DFT results

CsGaSe2 (C2/c), gap: G0W0, wavelength: 193, period: 100, width: 30, height: 150 by Meep, on r2SCAN with the gap of G0W0 from r2SCAN → wire-grid ER (193 nm) 40.8 dB, TM transmittance of the wire grid at 193 nm 18 %